Calculated properties

Au3Cu2Zn3 intermetallic (space group P-62m, hexagonal), (10-10)-oriented surface, film 6.0 angstroms in thickness / PET-OMat-S (machine-learned potential) / specific surface energy 0.88 J/m2
In5Ga2AlN8 (indium gallium aluminum nitride) (space group P3m1, trigonal) / HSE06 / calculated largest energy gap near the Fermi level 1.242 eV / calculated HOMO-LUMO energy gap ΔE_HL 1.242 eV